Simulation summary

1. α-quartz SiO2(0001) with 9.7 F per nm², recoil ejection of SiF2 from the surface, kick along the outward normal to the group SiF2 as a whole, which has 2 Si-O bonds to the surface and whose Si lies 1.29 Å below the highest atom, 1.44 nm² cell at 0 K, one trajectory after a recoil of 17.83 eV, the departing fragment being the kicked atoms with any ligands that hung on them, less any that have broken away: r²SCAN molecular dynamics (remark: may be off, as the trajectory didn't conserve energy well) F_restore on the departing fragment, t = 235.35 fs -0.59 eV/Å, F_restore on the departing fragment, t = 295.35 fs 0.63 eV/Å, F_restore on the departing fragment, t = 361.56 fs 0.21 eV/Å
2. LiF in Fm-3m, in shear on (001) along [110], other stresses relaxed: r2SCAN true shear stress at a shear strain of 1.4% 0.98 GPa, true shear stress at a shear strain of 3.5% 2.35 GPa, true shear stress at a shear strain of 7% 4.60 GPa, true shear stress at a shear strain of 10.5% 6.68 GPa, true shear stress at a shear strain of 14% 8.38 GPa, true shear stress at a shear strain of 17.5% 9.81 GPa
3. a-SnO2 with interstitial H, 156-atom sample no. 2, Fermi level at the conduction band minimum, against ½H2: HSE06 (remark: a learned potential made the glass; not checked against measurements; includes a lasting rearrangement of the glass) most-stable-site formation energy (charge -1, OH plus two adjacent trapped electrons) -0.74 eV
4. aqueous cleavage of the Ti-N bond of Ti(OH)3-NHTi(OH)3 (a cluster model of the oxidised surface of a nitride of Ti) by NH2OH (by its O), 3 further explicit waters, etchant at 1 mol/L, a path on which the metal first binds the new group: PBE0-D3(BJ)/SMD//B3LYP-D4 (remark: this method missed its lab check; rough, as its top isn't a saddle; the metal has fewer neighbors than in many solids, so may react far more easily than its film; the metal may hold too few waters; ωB97M-V's barriers on metals are below measured ones; forms with a further bridge, which can be much lower, were left out) effective activation Gibbs energy at 25 °C (maximum rise above the lowest preceding minimum, reactants included) 15.4 kJ mol⁻¹, per-bond log10 TST rate (rate in s⁻¹) for 1 M etchant at T = 25 °C 10.1
5. ZrAl3 in I4/mmm, D023 structure, in tension along [100], other stresses relaxed: r2SCAN (remark: past the first instability in r2SCAN) stored elastic energy at 12.5% elongation 139.6 meV atom⁻¹, stored elastic energy at 15% elongation 190.5 meV atom⁻¹, stored elastic energy at 17.5% elongation 244.2 meV atom⁻¹, stored elastic energy at 20% elongation 299.7 meV atom⁻¹, stored elastic energy at 21.2% elongation 327.6 meV atom⁻¹
6. Al1 N1, defect pair of Mg replacing Al and Sc replacing Al, charge 0, spin 1/2, about Cs symmetry, nucleus: Sc with 4 N at 2.04 to 2.05 Å, part of the defect, 4.98 Å from the atom with the most spin: PBEsol on HSE06 geometries atomic spin population (Voronoi partitioning) 0.011 electrons
7. C-type Dy2O3, Pt replacing Dy, on the 24d site with 6 O neighbours at a mean 2.28 Å: DD-RSH-CAM (remark: spin-orbit coupling matters here, and is left out; less sure for a partly filled d or f shell; the carriers may be the host's own; a charge may not be stable; the host's gap may be too wide) (+3/+2) level relative to the valence band maximum 0.99 eV, (+3/+2) level's depth below the conduction band minimum 5.74 eV
8. V_O–H complex near the a-ZrO2/a-Al2O3 interface, 5.4 Å into the amorphous ZrO2 from interface 1: HSE06 (remark: one site in one model; a metastable level; the passivant doesn't stay bonded at the defect; includes a wider rearrangement of the stack; this method missed its lab check) defect level (+3/+2) above EV of a-ZrO2 4.05 eV
9. CH2OH adsorbed on the (10-15) surface of Ru precovered with 1.2 chd per nm², 1.69 nm² cell, chd: 1,3-cyclohexadiene: rev-vdW-DF2 (remark: this method missed its lab check on clean surfaces; the clean surface's cell may differ in width) shift in adsorption energy vs. the clean surface (positive if weaker) 0.34 eV
10. Al1 Sb1, Fe interstitial, charge +1, 3 unpaired electrons, no free-carrier scattering: r²SCAN + T-matrix and Boltzmann transport (remark: this method missed its lab check on dopants that give free carriers; the defect's scattering is probably a little low; leaves out scattering by the defect's spin or reorientation) defect density required to reduce the lattice thermal conductivity by 10% at 300 K 7.1e+18 cm⁻³, defect density required to reduce the lattice thermal conductivity by 50% at 300 K 1e+20 cm⁻³
11. Ni2Al3 in P-3m1, D513 structure, in shear on (11-20) along [0001], other stresses relaxed: r2SCAN (remark: the indices depend on the axes' setting, which may be turned 180° about c from the usual one) strain along the plane normal under 19.2% shear 1.9 %, strain along the plane normal under 21% shear 1.8 %
12. Ge-doped wurtzite ZnO with Ge on 2.08% of cation sites and charge-compensating vacancies on 2.08% of cation sites, stress-free, one quasi-random Zn46GeO48 cell: r2SCAN (remark: not checked against measurements) static relative permittivity εr normal to c at constant strain 9.01, ε∥(0) for E ∥ c at fixed strain 10.04
13. Ga7AlAs8 in F-43m, interstitial B, an ordered alloy: G0W0 from r²SCAN + r²SCAN relaxation energies (remark: a lower state may be missing; spin-orbit coupling matters here, and is left out; not converged with the cell's size; not checked against measurements) (+1/−1) level relative to the valence band maximum 1.25 eV
14. trigonal N1 Nb2 in P-31m, No. 162, Na replacing Nb, rich limits set by the pure elements or spontaneous vacancies, ignoring other compounds: PBEsol on r²SCAN geometries (remark: not checked against measurements) Na impurity formation energy in the Nb-rich limit, referenced to bulk Na 2.80 eV, Na impurity formation energy in the N-rich limit, referenced to bulk Na 1.19 eV
15. the gas-phase dissociation YCl2(NMe2) → YCl(NMe2) + Cl: PBE0-D3(BJ)//ωB97X-D3(BJ) (remark: not checked against measurements) D_0 5.35 eV
16. P at the Σ11 (113)[1-10] symmetric tilt grain boundary in fcc Ag, most stable interstitial site, one solute atom per 0.70 nm²: r2SCAN (remark: this method missed its lab check) solute binding energy relative to a substitutional site in bulk Ag, negative if bound 0.21 eV